Computed values

Task: estimate the GGA-PBEsol result for VGe$_2$ in No. 139 (remark: without LO-TO splitting).
Answer: highest zone-center phonon 245 cm⁻¹

Q: What does r²SCAN give for Pb$_3$Ge$_5$ in No. 38 (remark: without LO-TO splitting)?
A: The highest zone-center phonon is 229 cm⁻¹.

Task: estimate the HSE result for Co$_2$PtPdSi$_2$ in No. 99 (uniaxial [110] strain of +1.5%) (remark: without LO-TO splitting).
Answer: highest zone-center phonon 445 cm⁻¹

Q: What does PET-MAD-S 1.6 (machine-learned potential) give for CsBaF3 in R3c (on the lattice of FrBaF3) (remark: without LO-TO splitting)?
A: The highest zone-center phonon is 359 cm⁻¹.

Task: estimate the GGA-PBEsol result for Mg2Y6Ga3Si in I4mm (-2.4% biaxial strain in the (001) plane) (remark: without LO-TO splitting).
Answer: highest zone-center phonon 248 cm⁻¹

Task: estimate the PET-OMat-S (machine-learned potential) result for V5Ni in Cmmm (at 1.5 GPa) (remark: without LO-TO splitting).
Answer: highest zone-center phonon 295 cm⁻¹

Task: estimate the DFT-LDA result for Pb$_2$TiS$_3$Se$_3$ in No. 156 (remark: without LO-TO splitting).
Answer: highest zone-center phonon 284 cm⁻¹

Q: What does HSE give for ZrAl3-type Pd$_3$In (+2% (100) biaxial strain) (remark: without LO-TO splitting)?
A: The highest zone-center phonon is 192 cm⁻¹.

Q: What does r²SCAN give for LaAgTe in No. 129 (uniaxial [100] strain of +0.75%) (remark: without LO-TO splitting)?
A: The highest zone-center phonon is 138 cm⁻¹.

Task: estimate the HSE result for EuAuGe in No. 187 (remark: doubtful: differences from other cells or methods may come from unequal k-meshes, smearings or other settings; without LO-TO splitting).
Answer: highest zone-center phonon 163 cm⁻¹

Q: What does r²SCAN give for Cd$_5$S$_3$Se$_2$ in No. 119 (remark: without LO-TO splitting)?
A: The highest zone-center phonon is 281 cm⁻¹.

Q: What does r²SCAN give for BaMgSiSn$_2$ in No. 119 (remark: without LO-TO splitting)?
A: The highest zone-center phonon is 234 cm⁻¹.

Q: What does CHGNet 0.3.0 (machine-learned potential) give for NiCuSb$_2$ in No. 164 (+2% (11$\bar{2}$0) biaxial strain) (remark: without LO-TO splitting)?
A: The highest zone-center phonon is 166 cm⁻¹.

Q: What does PET-OMat-S (machine-learned potential) give for Hf$_3$TiPd$_2$ in No. 99 (remark: without LO-TO splitting)?
A: The highest zone-center phonon is 239 cm⁻¹.

Task: estimate the PET-MAD-S 1.6 (machine-learned potential) result for Ca$_2$RuIrGaSi in No. 25 (remark: without LO-TO splitting).
Answer: highest zone-center phonon 363 cm⁻¹

Task: estimate the PET-OMat-S (machine-learned potential) result for Cs$_2$Al$_2$As$_2$S in No. 12 (external pressure of 8 GPa) (remark: without LO-TO splitting).
Answer: highest zone-center phonon 486 cm⁻¹

Q: What does MACE-MPA-0 (machine-learned potential) give for Ti$_5$Co in No. 65 (remark: without LO-TO splitting)?
A: The highest zone-center phonon is 207 cm⁻¹.

Task: estimate the PET-OMat-S (machine-learned potential) result for NbNiCuIn in No. 216 (constrained to the HfNiCuIn lattice) (remark: without LO-TO splitting).
Answer: highest zone-center phonon 168 cm⁻¹

Q: What does HSE12s give for cubic TiAl$_3$ (uniaxial [110] strain of -0.5%) (remark: without LO-TO splitting)?
A: The highest zone-center phonon is 361 cm⁻¹.

Q: What does r²SCAN give for CsRbCaH$_4$ in No. 107 ([100]–[001] shear strain: +4.5%) (remark: without LO-TO splitting)?
A: The highest zone-center phonon is 1095 cm⁻¹.

Task: estimate the r²SCAN result for Ag2CuTaTe4 in P-42m (at 3 GPa) (remark: without LO-TO splitting).
Answer: highest zone-center phonon 215 cm⁻¹

Task: estimate the DFT-LDA result for HfCr2 in Fd-3m (remark: without LO-TO splitting).
Answer: highest zone-center phonon 383 cm⁻¹

Q: What does HSE give for BaCaCu in P4/nmm (remark: without LO-TO splitting)?
A: The highest zone-center phonon is 167 cm⁻¹.

Q: What does r²SCAN give for Ga$_2$Al$_4$N$_3$As$_3$ in No. 156 (remark: without LO-TO splitting)?
A: The highest zone-center phonon is 726 cm⁻¹.

Task: estimate the rVV10 result for MoV$_2$S$_6$ in No. 148 (constrained to the MoSn$_2$S$_6$ lattice) (remark: without LO-TO splitting).
Answer: highest zone-center phonon 293 cm⁻¹

Task: estimate the r²SCAN result for GaO in No. 71 (external pressure of 2 GPa) (remark: without LO-TO splitting).
Answer: highest zone-center phonon 601 cm⁻¹

Task: estimate the PET-OMat-S (machine-learned potential) result for MnFeIr$_2$ in No. 119 (remark: without LO-TO splitting).
Answer: highest zone-center phonon 239 cm⁻¹

Task: estimate the HSE result for HfTiMnIr in No. 99 (remark: without LO-TO splitting).
Answer: highest zone-center phonon 350 cm⁻¹

Task: estimate the r²SCAN result for Sc$_2$RuZn$_2$ in No. 139 (remark: without LO-TO splitting).
Answer: highest zone-center phonon 312 cm⁻¹

Task: estimate the r²SCAN result for NaHS in I4/m (-2.4% biaxial strain in the (001) plane) (remark: without LO-TO splitting).
Answer: highest zone-center phonon 2468 cm⁻¹

Q: What does r²SCAN give for MgCdSi$_2$P$_4$ in No. 82 (remark: without LO-TO splitting)?
A: The highest zone-center phonon is 479 cm⁻¹.

Task: estimate the GGA-PBEsol result for Y$_2$Pd$_2$Ge in No. 71 (remark: without LO-TO splitting).
Answer: highest zone-center phonon 215 cm⁻¹